First-principles data

AgSc4AlSe8 (silver scandium aluminum selenide) [No. 111], +1.2% uniaxial strain along [100]; PBEsol; harmonic average of the effective mass of holes over crystal directions: 1.007 m0; strain energy: 0.160 meV per atom; uniaxial normal stress (compression negative): 0.175 GPa
MnPd5Bi intermetallic [No. 123], spins 120° spiral; PBEsol; mean nearest-neighbor separation: 2.725 Å
PdZnO2 (palladium zinc oxide) [No. 166]; RPA@r²SCAN; formation enthalpy: -0.79 eV atom⁻¹
PdFe5B2 (palladium iron boride) [No. 71]; r2SCAN; net spin moment: 1.49 μB per atom
Y5O (yttrium oxide) [No. 166]; SevenNet-l3i5 (machine-learned potential) (remark: without LO-TO splitting); top zone-centre optical mode: 192 cm-1
CdAlBr5 (cadmium aluminum bromide) [No. 71]; optB88-vdW (remark: without LO-TO splitting); top zone-centre optical mode: 294 cm-1
IrPd2AgO6 (iridium palladium silver oxide) [No. 146], on the lattice of IrNi2AgO6; r2SCAN; mean nearest-neighbor separation: 1.977 Å; mean distance between the Pd site and its first-shell neighbors: 1.999 Å
Au12In3Sn intermetallic [No. 123]; SevenNet-l3i5 (machine-learned potential); formation enthalpy: -0.10 eV atom⁻¹
Ni3Ag3Ga2 intermetallic [No. 47]; HSE06; formation enthalpy: -0.03 eV atom⁻¹
Cd3SnSTe3 [No. 156]; mBEEF; mean atomic volume: 34.2 Å³/atom
KScO2 [P63/mmc], at 10 GPa; WC; calculated VBM–CBM gap: 3.76 eV
In6AsP5 [No. 157], +1.5% shear strain between [11-20] and [1-100]; HSE06; calculated VBM–CBM gap: 1.24 eV
Ga4BN4As [No. 160], at 1 GPa; PBEsol; electronic density of states near the Fermi level (within about 0.2 eV): 0.120 states/eV per atom
VFe6Ir intermetallic [No. 123]; SevenNet-0 (machine-learned potential); shear modulus (VRH average): 35.15 GPa; modulus of elasticity (Hill average): 99.39 GPa; single-crystal elastic constant C11: 267.2 GPa; single-crystal elastic constant C12: 139.3 GPa; single-crystal elastic constant C13: 189.1 GPa; single-crystal elastic constant C33: 188.4 GPa
Mg2Al2Se5 (magnesium aluminum selenide) [No. 164], at 2 GPa; PET-MAD-S 1.6+D3(BJ) (machine-learned potential); mean atomic volume: 22.0 Å³/atom
VSc2AsO8 [No. 38], +2.25% biaxial strain in the (001) plane, other dimensions held; r2SCAN; calculated VBM–CBM gap: 3.54 eV
MnBaNa2P2O8 [No. 164]; PBEsol+DMFT; maximum long-time d-shell magnetic moment in the paramagnetic phase: 4.853 μB; max. instantaneous d moment: 4.868 μB
Rh5Cu intermetallic [No. 164]; HSE06; calculated VBM–CBM gap: 0.00 eV
Cr6GaP (chromium gallium phosphide) [No. 200]; vdW-DF-cx; mean atomic volume: 11.4 Å³/atom
Al3In2PAs4 [No. 44]; PBEsol; effective mass of electrons: 0.08 m0
FeLaCN [No. 129], at 15 GPa; r2SCAN; calculated VBM–CBM gap: 0.00 eV
Ta2Pd intermetallic [No. 140]; rVV10; electronic density of states near the Fermi level (within about 0.2 eV): 1.011 states/eV per atom
MnPdNiGa intermetallic [No. 119], +2% biaxial strain in the (001) plane; PET-OMat-S (machine-learned potential); strain energy: 2.419 meV per atom; average in-plane normal stress (+ tensile, − compressive): 1.374 GPa
Ti4ZrSe10 (titanium zirconium selenide) [No. 164]; optB88-vdW (remark: doubtful: it includes the strain energy of another functional's geometry); formation enthalpy: -1.25 eV atom⁻¹
Hf2ReRh [P4/mmm], on the lattice of Hf2MnRh; PBEsol; Debye temperature from elastic constants: 339.9 K
LaNd2SnO (lanthanum neodymium tin oxide) [No. 123], +1% biaxial strain in the (001) plane; PET-OMat-S (machine-learned potential); mean atomic volume: 25.3 Å³/atom
IrAgNi2Al4 intermetallic [No. 166]; r2SCAN; electronic density of states near the Fermi level (within about 0.2 eV): 0.328 states/eV per atom; shear modulus (VRH average): 67.19 GPa; modulus of elasticity (Hill average): 178.2 GPa; single-crystal elastic constant C11: 289.2 GPa; single-crystal elastic constant C12: 127.6 GPa; single-crystal elastic constant C13: 103.8 GPa
FeNiAs [P-62m], spins parallel; PBEsol; unit-cell parameter a: 5.956 Å; length of lattice vector c: 3.492 Å; theoretical density: 8.800 g/cm^3; mean nearest-neighbor separation: 2.313 Å
Ga2In2SSe3 [No. 6], -3.6% biaxial strain in the (001) plane, other dimensions held; vdW-DF-C09; calculated VBM–CBM gap: 1.36 eV
Al2Cu2PtCoZr2 [No. 115]; LDA (remark: doubtful: it includes the strain energy of another functional's geometry); formation enthalpy: -0.59 eV atom⁻¹
SnC2O4 [No. 15]; B1WC; calculated VBM–CBM gap: 3.72 eV
GeSe2 [No. 92], +1.5% shear strain between [100] and [001]; SCAN; calculated VBM–CBM gap: 1.36 eV [measured: unstrained GeSe2 (amorphous): optical gap = 2.24 eV (298 K, approximate)]